Calculated properties

According to DFT-r2SCAN, the (0 1 0) Cu1 V3 surface [Cmmm] (9.7 Å film) has a near-Fermi-level density of states (DOS, window half-width ≈ 0.2 eV) of 0.979 states/eV per atom.
According to DFT-HSE06, Au1 Cl2 I1 Rb4 [P2/m] has a computed max. energy gap near E_F of 3.799 eV and a computed E_LUMO − E_HOMO of 3.799 eV.
According to AM05, neutral V_As (site 6 of 6) in As6 Ga7 Sb1 [Cm] (42-atom cell, from the pure elements) (remark: doubtful: it includes the strain energy of another functional's geometry) has an E_f of 3.14 eV.
At the DFT-HSE06 level, neutral Znᵢ in As3 Hf1 La1 Zn1 [P2₁/m] (24-atom cell, from the pure elements) (remark: doubtful: it includes the strain energy of another functional's geometry) shows an E_f of 0.69 eV.
At the TM level, O substituting for N (site 2 of 3) in Ga6Al2N3As5 [P1] (1 in 6) (remark: doubtful) shows a total magnetic moment per cell of 0.190 μ_B and a maximum site-projected spin moment of 0.007 μ_B.
At the DFT-HSE06 level, Zn5S4Se [I-4] shows a mass density of 4.312 g cm⁻³, an avg. NN distance r_NN of 2.360 Å, a lattice parameter a of 8.664 Å, a lattice parameter c of 5.480 Å and an average distance from Zn to its 4 nearest neighbors of 2.374 Å.
According to DFT-PBEsol, a neutral Ag vacancy (site 2 of 3) in Ni6AuAg3In2 [P3m1] (36-atom cell) has a near-Fermi-level density of states (DOS, window half-width ≈ 0.4 eV) of 1.139 states/eV per atom.
At the r2SCAN+SOC level, the (0 0 1) cubic Zr₂C surface (4.7 Å film) shows a surface formation energy of 1.77 J/m2.
According to r2SCAN+SOC, In substituting for Tl in TlPdF3 [Pm-3m] (1 in 8) has a substitution energy of 0.39 eV.
According to DFT-HSE06, Cs2NiCl5 [I4mm] has a computed E_g of 1.85 eV.
At the OFR2 level, Mn2 Si1 Ta1 [Fm3̄m] (remark: doubtful: it includes the strain energy of another functional's geometry) shows a formation energy per atom of -0.41 eV atom⁻¹.
According to DFT-PBEsol, ordered MgAs₀.₇₅P₁.₂₅ [P1] has a compression modulus of 52 GPa.
At the BEEF-vdW level, ordered CdAl₀.₅Ga₀.₅BiTe [Pm] (remark: doubtful: it includes the strain energy of another functional's geometry) shows an enthalpy of mixing ΔH_mix from the R3m end members CdGaBiTe and CdAlBiTe of 0.635 meV atom⁻¹.
According to DFT-PBEsol, Cu_Fe in Co2 Fe1 [P3̄m1] (1 in 12) has a substitution energy of 0.45 eV.
At the MACE-MPA-0 (machine-learned potential) level, Cl2 Hf1 Te2 [C2/m] (remark: doubtful: it includes the strain energy of another functional's geometry) shows a formation energy per atom of -1.18 eV atom⁻¹.
According to DFT-PBEsol, Co2PdPtNi8 [C2/m] has a compression modulus of 231 GPa.
At the DFT-r2SCAN level, Ag1 Bi1 F4 [P4/mmm] shows a compression modulus of 81 GPa.
At the HISS level, Ti2Ge [I4/mmm] shows a computed E_g of 0.00 eV.
At the DFT-r2SCAN level, the (112̄0) Ba2 Ga1 Pt1 surface [R3m] (9.0 Å film) shows a computed E_g of 0.00 eV.
At the DFT-r2SCAN level, Ta_Hf in Hf3 N1 Zn3 [Fd3̄m] (1 in 12) shows a near-Fermi-level density of states (DOS, window half-width ≈ 0.4 eV) of 0.532 states/eV per atom.
According to r2SCAN+D3(BJ)-ATM, Sb_Cd (site 5 of 5) in Cd5 Se5 Te1 Zn1 [Pmm2] (1 in 10) (remark: doubtful: it includes the strain energy of another functional's geometry) has a substitution energy of 2.96 eV.
According to DFT-HSE06, B substituting for Zn in ZnAlPS [R3m] (1 in 16) has a computed max. energy gap near E_F of 2.771 eV and a computed E_LUMO − E_HOMO of 0.000 eV.
At the DFT (LDA) level, β-RbCrCl3 [C2/m] (remark: not the ground state; doubtful: it includes the strain energy of another functional's geometry) shows a formation energy per atom of -1.53 eV atom⁻¹.
According to DFT-r2SCAN, B_Sn in cubic BaSnO₃ (1 in 8) has a total magnetic moment per cell of 1 μ_B and a maximum site-projected spin moment of 0.219 μ_B.
At the MACE-MPA-0 (machine-learned potential) level, Co2 Cu1 Fe8 Ni1 Pd4 [I4/mmm] shows a modulus of rigidity (Hill average) of 62.09 GPa, a polycrystalline Young's modulus (Hill) of 164.7 GPa, a maximum phonon frequency at Γ (simulation cell) of 219.3 cm-1, an enthalpy of mixing ΔH_mix from the P4/mmm end members Fe₄CoPd₂Ni and Fe₄CoPd₂Cu of -0.446 meV atom⁻¹, a Poisson's ratio ν_H in the Hill approximation of 0.326 and a speed of sound (longitudinal, polycrystalline) of 5.172 km s⁻¹.
According to TM, neutral Co_Pt in Co1 Nb2 Pt1 [P4/mmm] (32-atom cell, from the pure elements) (remark: doubtful: it includes the strain energy of another functional's geometry) has an E_f of 1.29 eV.
At the HISS level, the (0 0 1) Ti1 V1 surface [P4/nmm] (19.3 Å film) (remark: doubtful: it includes the strain energy of another functional's geometry) shows a surface formation energy of 1.62 J/m2.
At the r2SCAN+SOC level, CuIn [C2/m] shows a near-Fermi-level density of states (DOS, window half-width ≈ 0.4 eV) of 0.227 states/eV per atom.
According to DFT-PBEsol, Mg1 Te4 Y2 [C2/m] has a hole conductivity effective mass (directional harmonic mean) of 0.319 m_e, a modulus of rigidity (Hill average) of 20.79 GPa, a polycrystalline Young's modulus (Hill) of 52.43 GPa, a Poisson's ratio ν_H in the Hill approximation of 0.261 and a speed of sound (longitudinal, polycrystalline) of 3.439 km s⁻¹.
According to DFT-HSE06, Ge2 Ir1 Mg4 Rh1 [P6̄m2] has a computed E_g of 0.00 eV.
At the DFT-r2SCAN level, Cu_Ni in Ca1 N1 Ni1 [P4₂/mmc] (1 in 8) shows a near-Fermi-level density of states (DOS, window half-width ≈ 0.4 eV) of 0.385 states/eV per atom, a spin polarization P close to the Fermi level of -15.71 % and a maximum site-projected spin moment of 0.797 μ_B.
According to DFT-r2SCAN, the (101̄0) Ir1 La3 Ni2 Zn3 surface [P6̄2m] (12.3 Å film) has a workfunction of 2.62 eV.